Simulation summary

Crystal; Symmetry; Theory; Net moment [μB/atom]
CuBeGaSe3; Cm; r2SCAN; 0.0
Mn2SrSb2; I4/mmm, no. 139; r2SCAN; 0.0
Bi2Ba3O6; I4/mmm, no. 139; r2SCAN; 0.0
Y2O2Te; P-3m1; r2SCAN; 0.0
AlLaLiGe2; P3m1, no. 156; r2SCAN; 0.0
β-BBO; -; r2SCAN; 0.0
Cr3Si-type NiV3; -; r²SCAN+rVV10; 0.0
SnSiTe3; P-31m; r²SCAN+rVV10; 0.0